Within DFT-PBEsol, a substitutional gold impurity at the aluminum site in aluminium nitride (AlN) (neutral defect with 2 unpaired electrons) (remark: its small supercell probably lowers the symmetry; rough, as its electronic state depends on the k-points) is found to have a distance between Au and its 2 nearest N neighbours of 2.12 angstrom, a separation between gold and its 3rd closest neighbouring nitrogen atom of 2.15 angstrom and an interatomic distance r(Au–N) to the 4th closest N atom of 2.17 angstrom.